{"formula": "V_O near the orthorhombic HfO₂(100)/amorphous Al₂O₃ interface", "case": "distance to interface 2 = 0.1 Å, in a-Al₂O₃, nearest neighbors 2 × Al, 2 × Hf", "xc": "HSE06", "remark": "one site in one model; the glass itself may hold the carrier; this method missed its lab check; includes rebonding", "vertical level for charge -2 → -1 above the VBM of orthorhombic HfO₂ [eV]": 3.72, "reorganisation energy released in charge state -1 after vertical charge transition from -2 [eV]": 1.75, "configuration-coordinate difference ΔQ between the -1 and -2 charge states [amu^½ Å]": 8.8}